First-principles data

We ran GGA-PBEsol on Hf2InO (R3m) and found that its density of states within about 0.2 eV of the Fermi level is 0.651 states/eV per atom, its mean Fermi velocity is 2.616 10⁵ m/s, its shear modulus (Hill average) is 50.39 GPa, its Young's modulus (Hill average) is 135.1 GPa, its elastic constant C11 is 228.6 GPa and its elastic constant C12 is 51.97 GPa.